Formula & Space group & System & Functional & Perpendicular strain ε_⊥ along the (001) normal [%] \\
\hline
GaNi₂Ti & No. 123 & +1.6% biaxial strain parallel to (001) & r²SCAN & -1.616 \\
TaFeGa5 & P4/mmm & -2.25% biaxial strain in the (001) plane & r²SCAN & 2.254 \\
MgPb₄SSe₄ & No. 87 & +0.5% biaxial strain parallel to (001) & HSE & -0.118 \\
Co₄CuPt₅ & No. 123 & +3% biaxial strain parallel to (001) & GGA-PBEsol & -3.645 \\
CoGaGe & P4/nmm & +2.4% biaxial strain in the (001) plane & GGA-PBEsol & -1.238 \\
BaO₁₂Sn₄SrTi₂ & No. 107 & +1% biaxial strain parallel to (001) & GGA-PBEsol & -1.525 \\
PPd₂SnSr & No. 107 & +1.2% biaxial strain parallel to (001) & r²SCAN & -1.385 \\
Cu₂Se₄Sr & No. 88 & +2.4% biaxial strain parallel to (001) & r²SCAN & -2.362 \\
FeIn₃Ir₄ & No. 123 & -1.2% biaxial strain parallel to (001) & GGA-PBEsol & 1.648 \\
Fe₅Pt₂Rh & No. 139 & -1% biaxial strain parallel to (001) & GGA-PBEsol & 1.124 \\
Pt5InGe & P4/mmm & -1.5% biaxial strain in the (001) plane & r²SCAN & 1.796 \\
Hf₂MgNi₉ & No. 123 & +1.6% biaxial strain parallel to (001) & r²SCAN & -1.738 \\